Calculated properties

We ran r²SCAN on Nb4C3Si [P63/mmc] (-3% uniaxial strain along [0001], other dimensions held) (remark: doubtful) and found that its N(E) within ~0.4 eV of E_F is 0.332 states/eV per atom and its strain-induced change in total energy is 14.76 meV atom⁻¹.

When hafnium zirconium niobium oxide (HfZr2Nb2O10) [R-3m] (+2% biaxial strain parallel to (0001), zero out-of-plane strain) is calculated with vdW-DF-C09 (remark: doubtful), the N(E) within ~0.4 eV of E_F is 0.525 states/eV per atom.

We ran GGA-PBEsol on cobalt nickel silicide (Co3NiSi8) [C2/m] (+0.5% biaxial strain parallel to (001)) and found that its N(E) within ~0.4 eV of E_F is 0.267 states/eV per atom, its strain-induced change in total energy is 0.486 meV atom⁻¹ and its average in-plane stress (tensile positive) is 1.358 GPa.

We ran GGA-PBE on HfMo2N3 [C2/m] (C2/m order with 50% unlike pairs) and found that its N(E) within ~0.4 eV of E_F is 0.294 states/eV per atom.